DFT results

compound, space group, functional, result
monoclinic dysprosium yttrium sulfide (DyY3S6), "P21/m, no. 11", r2SCAN+rVV10, density 4.84 g/cm3; energy above the convex hull of competing phases 6 meV atom⁻¹
orthorhombic tungsten nickel boride (W2NiB2), "Immm, no. 71", r2SCAN meta-GGA, density 14.54 g/cm3; energy above the convex hull of competing phases -36 meV atom⁻¹; cohesive energy 7.05 eV/atom; DOS at E_F 0.29 per eV per atom